Calculated properties

ordered In$_{0.5}$Al$_{0.5}$N (P3m1) | PBE | arithmetic mean of the Voigt and Reuss shear moduli: 75.54 GPa | polycrystalline Young's modulus (Hill): 194.2 GPa | C$_{11}$: 252.2 GPa | C$_{12}$: 99.20 GPa | C$_{13}$: 85.34 GPa